DFT results

MACE-MPA-0 (machine-learned potential) run on calcite-type MgCO3, -1.5% (11-20) biaxial strain finished: energy relative to the unstrained structure = 3.064 meV/atom, ⟨σ_∥⟩ (tension positive) = -3.522 GPa
LDA run on rock-salt LiCl [Fm-3m], +1% biaxial strain in the (111) plane finished: energy relative to the unstrained structure = 0.825 meV/atom, ⟨σ_∥⟩ (tension positive) = 0.847 GPa
CHGNet 0.3.0 (machine-learned potential) run on Mg3SeTe2 [No. 44], (010) plane strained biaxially by +2.25%, remaining dimensions unchanged finished: energy relative to the unstrained structure = 9.107 meV/atom, ⟨σ_∥⟩ (tension positive) = 1.946 GPa
PET-MAD-S 1.6 (machine-learned potential) run on CuInSn2P4 [No. 82], uniaxial [001] strain of -1.2% finished: energy relative to the unstrained structure = 0.542 meV/atom, uniaxial stress (+ tensile, − compressive) = -0.623 GPa
PBEsol run on Ba4HfO6 [No. 167], +1.5% axial strain along [0001] at fixed cross-section (remark: doubtful) finished: energy relative to the unstrained structure = 2.266 meV/atom
PW91 run on In3GaSe4 [I-42m], +1.5% uniaxial strain along [001] finished: energy relative to the unstrained structure = 1.170 meV/atom, uniaxial stress (+ tensile, − compressive) = 0.932 GPa
rigid-ion Morse (force field) run on Ba2SnTiO6 [No. 123], -3% (110) biaxial strain finished: energy relative to the unstrained structure = 20.71 meV/atom, ⟨σ_∥⟩ (tension positive) = -8.694 GPa
r²SCAN run on hexagonal GaP, shear strain of +5.4% between the [0001] and [11-20] directions finished: energy relative to the unstrained structure = 8.607 meV/atom, shearing stress = 2.515 GPa
SevenNet-0 (machine-learned potential) run on Mn6RuPdN2 [P4/mmm], -0.75% biaxial strain in the (001) plane finished: energy relative to the unstrained structure = 0.613 meV/atom, ⟨σ_∥⟩ (tension positive) = -1.259 GPa
PBE run on AgAlSSe [No. 160], -3% (0001) biaxial strain finished: energy relative to the unstrained structure = 10.73 meV/atom, ⟨σ_∥⟩ (tension positive) = -2.238 GPa
HSE06 run on SrTiO3 [No. 99], +1.6% (001) biaxial strain (remark: doubtful: it includes the strain energy of another functional's geometry) finished: energy relative to the unstrained structure = 5.190 meV/atom
Tersoff (force field) run on ordered Ge0.3Si0.7 [No. 160], -1.6% (010) biaxial strain finished: energy relative to the unstrained structure = 6.554 meV/atom, ⟨σ_∥⟩ (tension positive) = -3.231 GPa